[RPBE] perfect crystal of fcc Cu, stretched perpendicular to the (551) plane at 0 K, zero lateral and shear strain, smallest unit cell, which cannot slip, positive values tensile: normal stress (at 0% strain) = 0.1 GPa, normal stress (at 3% strain) = 4.8 GPa, normal stress (at 6% strain) = 8.5 GPa, normal stress (at 9% strain) = 11.4 GPa, normal stress (at 12% strain) = 13.5 GPa, normal stress (at 15% strain) = 14.7 GPa
[r2SCAN] diamond (carbon), boron at a substitutional site complexed with beryllium at a substitutional site, lowest-energy structure taken separately for each charge: transition level above valence band (0/-1) = 0.41 eV, pressure coefficient of the transition level's height above the valence band (0/-1) = -1 meV/GPa, pressure coefficient of the transition level's depth below the conduction band (0/-1) = 7 meV/GPa